DFT results

| Compound | Space group | Theory | Remark | Hole conductivity effective mass (directional harmonic mean) [m_e] |
|---|---|---|---|---|
| Na2Au2Ba2Te3Se | P1 | DFT-PBEsol | doubtful | 0.806 |
| rhombohedral PbGe₃O₈ | R-3 | DFT-PBEsol | doubtful | 2.151 |